First-principles data

PBEsol predicts that a Ge substitutional on C (Ge_C) in 3C-silicon carbide (F-43m, no. 216) (net charge: +2, number of unpaired electrons: 2) (remark: rough, as its electronic state depends on the k-points) has an on-site force constant of Ge (softest direction) of 16.3 eV/Å², an on-site force constant of Ge (intermediate direction) of 16.3 eV/Å² and an on-site force constant of Ge (stiffest direction) of 23.4 eV/Å².